First-principles data

| Compound | Space group | System | Functional | Largest host-atom relaxation distance [angstrom] |
|---|---|---|---|---|
| MoO2Cl2 | Cc | neutral Mo interstitial, 30-atom cell | r2SCAN+rVV10 | 0.688 |
| monoclinic Sc6Cu2O | #14 | H_i×, 36-atom simulation cell | DFT-r2SCAN | 0.047 |